## initially bare NiSi(010), in the setting Pnma, whose b is the shortest axis, after adsorbing 14.2 F per nm², 1.13 nm² cell
r2SCAN+rVV10 results
remark: a rebuilt layer, which a real surface needn't reach; from a provisional projection; the starting surface has a lower form
average F–Si ICOHP of added F bonded to 1 Si: -8.39 eV
average F–Si ICOBI of added F atoms coordinated to 1 Si: 0.65